Simulation summary

Within MACE-MPA-0 (machine-learned potential), tetragonal Al1 Cd1 Pt2 (P4/mmm, tetragonal) is found to have a formation energy of -0.75 eV per atom.
InAlAsSb (P2221) was studied in PBEsol, where its formation energy equals -0.17 eV per atom.
Within LDA, tetragonal As1 Ca1 N1 Zn1 (P4/nmm, tetragonal) is found to have a formation energy of -0.53 eV per atom.
Within rVV10, monoclinic Br2 Ga1 (C2/m, monoclinic) is found to have a formation energy of -0.98 eV per atom.
orthorhombic Al1 Cu2 Pt1 (Pmm2, orthorhombic) was studied in RPA@r²SCAN, where its formation energy equals -0.45 eV per atom.
orthorhombic As1 Ge1 P1 Zn1 (I212121, orthorhombic) was studied in r2SCAN, where its formation energy equals -0.25 eV per atom.
Within MACE-MPA-0+D3(BJ) (machine-learned potential), rhombohedral Mg3 O6 Y2 (R3m, rhombohedral) is found to have a formation energy of -3.11 eV per atom.
cubic Cd1 In1 Li2 (F-43m, cubic) was studied in BEEF-vdW, where its formation energy equals -0.25 eV per atom.